Simulation summary

With DFT-HSE06, we obtain for Se on the Sb site (next to 3 Al and 1 Ga) in Al4GaAs2Sb3 (R3m, no. 160) (1 out of 12) a computed widest gap near the Fermi level of 1.021 eV and a computed gap between filled and empty levels of 0.000 eV.

Calculations on the Sr-Ag-Zn compound SrAg2Zn2 (P4/nmm, no. 129) with DFT-PBEsol yield a bulk modulus of 60 GPa.

With r2SCAN+SOC, we obtain for the Ba-Ag-Sn compound Ba3Ag2Sn2 (C2/m, no. 12) a density of states within about 0.2 eV of the Fermi level of 0.567 states/eV per atom.

With DFT-PBEsol, we obtain for a neutral Na vacancy (site 2 of 2) in sodium scandium chromium selenide (Na2ScCrSe4) (P2/m, no. 10) (32-atom cell, chemical potentials of the pure elements) a formation energy of 2.3 eV.

With DFT-PBEsol, we obtain for the (10-10) surface of HfZrSn (P-62m) (13.3 Å film) a work function of 3.9 eV.

Calculations on Sb on the Bi site in Zr-Fe-Bi compound Zr6FeBi2 (P31m, no. 157) (1 out of 6) with DFT-PBEsol yield a density of states within about 0.4 eV of the Fermi level of 0.971 states/eV per atom.

Calculations on neutral antisite La on the Pd sublattice in La-Pd-Cu-Al compound La2PdCu3Al4 (P-4m2, no. 115) (40-atom cell, chemical potentials of the pure elements) with DFT-r2SCAN yield a formation energy of 2.6 eV.

With HISS, we obtain for the (0001) surface of Ta-W-Mo compound TaW2Mo2 (R-3m, no. 166) (film thickness 13.7 Å) a computed band gap of 0.0 eV.

With r2SCAN+rVV10, we obtain for the (110) surface of potassium nickel oxide (K2NiO2) (I4/mmm, no. 139) (film thickness 8.3 Å) a largest spin moment on one atom of 1.330 μB.

With DFT-PBEsol, we obtain for the (010) surface of Ge3SiC4 (Cm, no. 8) (film thickness 16.3 Å) a work function of 4.8 eV.

Calculations on the (100) surface of indium aluminum antimonide (InAl4Sb5) (I-4m2, no. 119) (film thickness 6.6 Å) with HISS+SOC yield an electron affinity of 4.7 eV.

With DFT-PBEsol, we obtain for calcium metaniobate (C2/m, no. 12) a shear modulus (Hill average) of 49.65 GPa, a Young's modulus (Hill average) of 127.8 GPa, a Poisson's ratio (Hill average) of 0.287, a longitudinal speed of sound in a polycrystal of 6.177 km/s and a transverse speed of sound in a polycrystal of 3.376 km/s.

Calculations on Fe2Y2CSi2 (C2/m, no. 12) with SG4 yield a density of states within about 0.4 eV of the Fermi level of 0.490 states/eV per atom.

With DFT-r2SCAN, we obtain for the (110) surface of Ta5W4Al (P4/mmm) (6.9 Å film) a work function of 4.9 eV.

Calculations on a neutral Si vacancy in strontium ruthenium cobalt silicide (Sr2RuCoSi2) (P-4m2, no. 115) (24-atom cell, chemical potentials of the pure elements) with DFT-PBEsol yield a formation energy of 3.5 eV.

With DFT-r2SCAN, we obtain for the (010) surface of scandium sesquiselenide (P2_1/m, no. 11) (film thickness 7.6 Å) an electron affinity of 4.3 eV.

With vdW-DF, we obtain for Sb on the S site in Zn4SSe3 (P-43m, no. 215) (1 out of 4) (remark: doubtful: it includes the strain energy of another functional's geometry) a substitution energy of 3.1 eV.

Calculations on P on the S site (next to 3 Cd and 1 Hg) in cadmium mercury zinc sulfide (Cd3Hg2Zn2S7) (R3m, no. 160) (14.3% P-doped) with DFT-HSE06 (remark: doubtful) yield a computed widest gap near the Fermi level of 0.524 eV.

Calculations on the Sr-Pt-Sn compound Sr2Pt2Sn (C2/c, no. 15) with DFT-PBEsol yield a lowest optical phonon at the zone centre (negative if imaginary) of 60.31 cm⁻¹.

With DFT-PBEsol, we obtain for the Sc-Ti-Ir compound ScTi4Ir5 (P4/mmm, no. 123) a density of states within about 0.2 eV of the Fermi level of 0.824 states/eV per atom, a shear modulus (Hill average) of 90.19 GPa, a Young's modulus (Hill average) of 239.0 GPa, an elastic constant C11 of 385.1 GPa, an elastic constant C12 of 135.8 GPa and an elastic constant C13 of 166.1 GPa.

With DFT (LDA), we obtain for the (001) surface of lithium copper titanium sulfide (Li2Cu2TiS4) (I-42m, no. 121) (film thickness 11.2 Å) (remark: doubtful: it includes the strain energy of another functional's geometry) a surface energy of 0.6 J/m².

Calculations on Zn on the Cu site in barium palladium copper phosphide (Ba2Pd6CuP) (R-3m, no. 166) (1 out of 4) with HISS yield a density of states within about 0.4 eV of the Fermi level of 0.309 states/eV per atom.

Calculations on platinum sesquisulfide (R-3m, no. 166) with rVV10 yield a density of states within about 0.4 eV of the Fermi level of 0.272 states/eV per atom.

With DFT-r2SCAN, we obtain for O substituting for N in La3ZnN (R-3c) (1 in 6) a lattice constant a of 7.114 Å, a lattice constant c of 17.63 Å, a mean distance from the doped site to its 6 nearest neighbours of 2.591 Å and a change in volume per atom of -0.380 %.